Calculated properties

monoclinic Li$_{3}$Ta$_{12}$O$_{31}$ (001) [No. 6], top layer O, then LiTaO$_{2}$ and O
functional: r2SCAN
work function Φ: 5.03 eV

beta-OsP$_{4}$ (111), top layer P, then P and Os
functional: r2SCAN
work function Φ: 5.12 eV

orthorhombic YRhGe$_{2}$ (001) [No. 71], top layer 2 Y, then 2 Ge
functional: r2SCAN
work function Φ: 2.48 eV

Ba4Zn3Al [Pmm2], (001) surface, ending in Ba over Zn and Al
functional: r2SCAN
work function Φ: 1.92 eV

orthorhombic LaAg$_{2}$ (101) [No. 74], top layer 2 Ag, then La
functional: r2SCAN
work function Φ: 3.95 eV

hexagonal Rh$_{6}$Sn$_{5}$B$_{2}$ (0001) [No. 189], top layer half a layer of Sn$_{2}$B, then 3 Rh
functional: r2SCAN
work function Φ: 4.51 eV

tetragonal YSc$_{2}$AlC (001) [No. 123], top layer Sc$_{2}$C, then YAl
functional: r2SCAN
work function Φ: 3.53 eV

La2Mg4IrPd [Amm2], (100) surface, ending in half a plane of Mg over LaPd
functional: r2SCAN
work function Φ: 3.21 eV

Ba3CaRuO6 [R-3c], (01-12) surface, ending in half a plane of BaCa over O
functional: r2SCAN
work function Φ: 2.22 eV

α-V$_{2}$C (111), top layer V, then V and V
functional: r2SCAN
work function Φ: 3.58 eV

rhombohedral PtGaO$_{2}$ (0001) [No. 166], top layer O, then Ga
functional: r2SCAN
work function Φ: 8.71 eV

orthorhombic Zr$_{5}$Ga (110) [No. 65], top layer half a layer of Zr, then Ga
functional: r2SCAN
work function Φ: 3.60 eV

hexagonal Ca$_{6}$Sn$_{2}$Ge (10$\bar{1}$0) [No. 189], top layer Ca, then Sn
functional: r2SCAN
work function Φ: 2.73 eV

Y4RhAl [F-43m], (111) surface, ending in 3 Y over Al
functional: r2SCAN
work function Φ: 2.90 eV

cubic NbRhSb (111) [No. 216], top layer Sb, then Rh
functional: r2SCAN
work function Φ: 4.91 eV

tetragonal CaCo$_{2}$GeSi (101) [No. 107], top layer half a layer of Ca, then Co
functional: r2SCAN
work function Φ: 2.84 eV

cubic Li$_{2}$MgIr (111) [No. 215], top layer 3 Li, then LiMg$_{3}$
functional: r2SCAN
work function Φ: 3.23 eV

monoclinic CuMnTe$_{4}$ (001) [No. 10], top layer half a layer of Te, then Cu
functional: r²SCAN+rVV10
work function Φ: 5.03 eV

monoclinic Ba$_{2}$Mg$_{3}$Si$_{4}$ (001) [No. 12], top layer Si, then Ba
functional: r2SCAN
work function Φ: 3.34 eV

YRu2RhB2 [Cmmm], (001) surface, ending in YB2 over Ru2Rh
functional: r2SCAN
work function Φ: 2.16 eV

orthorhombic LaMg$_{4}$Rh (001) [No. 51], top layer 2 Mg, then Rh
functional: r2SCAN
work function Φ: 3.47 eV

monoclinic Fe$_{7}$Co (001) [No. 12], top layer half a layer of Fe, then Fe, Fe, Fe and Co
functional: r2SCAN
work function Φ: 3.94 eV

hexagonal DyCuPb (10$\bar{1}$2) [No. 186], top layer half a layer of Cu, then Pb
functional: r2SCAN
work function Φ: 3.56 eV

hexagonal EuAuSb (0001) [No. 194], top layer half a layer of Eu, then AuSb
functional: r²SCAN+rVV10
work function Φ: 1.94 eV